Calculated properties

With r²SCAN-L, we obtain for YGe2 (P6/mmm) (on the lattice of YSi2) a DOS near EF (about ±0.2 eV) of 0.551 states/eV per atom and an average vF of 7.154 10⁵ m/s. With WC, we obtain for SrScAl2 (Amm2) a DOS near EF (about ±0.2 eV) of 0.669 states/eV per atom and an average vF of 3.029 10⁵ m/s. With MS2, we obtain for Ti3AsN (P63/mmc) a DOS near EF (about ±0.2 eV) of 1.048 states/eV per atom. With LDA, we obtain for AuAg2Sn (P3m1) a DOS near EF (about ±0.2 eV) of 0.303 states/eV per atom and an average vF of 11.10 10⁵ m/s. Calculations on Cu3Si (P63/mmc) with PBEsol yield a DOS near EF (about ±0.2 eV) of 0.268 states/eV per atom. With HSE06, we obtain for Zn5AuCu2 (I4/mmm) (on the lattice of Pd5AuCu2) a DOS near EF (about ±0.2 eV) of 0.238 states/eV per atom. With rVV10, we obtain for Pd8SnGe (C2/m) a DOS near EF (about ±0.2 eV) of 0.455 states/eV per atom. Calculations on HfTiNbCu (P4mm) with PBEsol+SOC yield a DOS near EF (about ±0.2 eV) of 1.123 states/eV per atom and an average vF of 3.246 10⁵ m/s. Calculations on TaNb3Se2 (P4mm) with LDA yield a DOS near EF (about ±0.2 eV) of 0.599 states/eV per atom. With HSE06, we obtain for CuSn3O4 (Amm2) a DOS near EF (about ±0.2 eV) of 0.172 states/eV per atom. Calculations on V2Al3 (C2/m) (+1% uniaxial strain along [001]) with revTPSS yield a DOS near EF (about ±0.2 eV) of 0.387 states/eV per atom. Calculations on YNiHgGe2 (I-4m2) with PBEsol yield a DOS near EF (about ±0.2 eV) of 0.255 states/eV per atom, a Hill-averaged shear modulus GH of 29.99 GPa, a Hill-averaged Young's modulus of 82.01 GPa, an elastic constant C11 of 142.8 GPa, an elastic constant C12 of 75.99 GPa and an elastic constant C13 of 82.90 GPa. With HSE06, we obtain for SrMg5 (F-43m) a DOS near EF (about ±0.2 eV) of 0.581 states/eV per atom. With OFR2, we obtain for Ca2AuIn (P4/mmm) a DOS near EF (about ±0.2 eV) of 0.594 states/eV per atom. Calculations on Mo4W5 (P-3m1) with HISS+SOC yield a DOS near EF (about ±0.2 eV) of 0.283 states/eV per atom. With LDA, we obtain for Ta3Al5 (Cmmm) a DOS near EF (about ±0.2 eV) of 0.505 states/eV per atom. With optPBE-vdW, we obtain for InGaAsSb (P4mm) (+0.75% biaxial strain in the (001) plane) a DOS near EF (about ±0.2 eV) of 0.390 states/eV per atom, an average vF of 7.504 10⁵ m/s, a total energy per atom referenced to zero strain of 0.636 meV/atom and an average in-plane stress (tensile positive) of 0.507 GPa. With HSE06, we obtain for CdSc3O (Pm-3m) a DOS near EF (about ±0.2 eV) of 0.376 states/eV per atom, a Hill-averaged shear modulus GH of 79.90 GPa, a Hill-averaged Young's modulus of 190.8 GPa, an elastic constant C11 of 198.1 GPa, an elastic constant C12 of 56.96 GPa and an elastic constant C44 of 86.78 GPa. With rev-vdW-DF2, we obtain for Hf2SnS4TeSe (Cm) a DOS near EF (about ±0.2 eV) of 0.236 states/eV per atom. Calculations on Zr3NiO (Cmcm) with HLE17 yield a DOS near EF (about ±0.2 eV) of 0.743 states/eV per atom. With TM, we obtain for Si5C3 (Amm2) (at 16 GPa) a DOS near EF (about ±0.2 eV) of 0.265 states/eV per atom. With r²SCAN, we obtain for AlB2-type ScZn2 a DOS near EF (about ±0.2 eV) of 0.600 states/eV per atom, an average vF of 5.309 10⁵ m/s, an isotropically averaged Drude plasma energy of 5.674 eV, an in-plane Drude plasma frequency of 4.885 eV, a free-carrier plasma energy in the c direction of 6.990 eV and a direction-averaged ρλ of 9.918 10⁻¹⁶ Ω m². Calculations on ZrNbAl4 (F-43m) (+1% biaxial strain in the (001) plane) with LDA yield a DOS near EF (about ±0.2 eV) of 0.397 states/eV per atom. With vdW-DF-cx, we obtain for AlB2-type ZrB2 (P6/mmm) (+1% biaxial strain in the (10-10) plane) a DOS near EF (about ±0.2 eV) of 0.103 states/eV per atom, a total energy per atom referenced to zero strain of 3.659 meV/atom and an average in-plane stress (tensile positive) of 5.821 GPa.